{"compound": "low-density a-InGaZnO4 (ρ = 5.24 g/cm³)", "system": "O atom (bonded to 1 Ga and 2 Zn; 2.99 Å from the defect) at an O vacancy holding one H (charge +1; as H on metal; the missing O was bonded to 2 Ga and 1 Zn; nearest metals Ga at 1.7 Å, Ga at 1.8 Å, Zn at 3.4 Å, Ga at 3.9 Å and In at 3.9 Å)", "method": "LAK on r2SCAN geometries", "remark": "such values missed their lab check; a learned potential made the glass", "¹⁷O quadrupole coupling constant (C_Q) [MHz]": 4.33}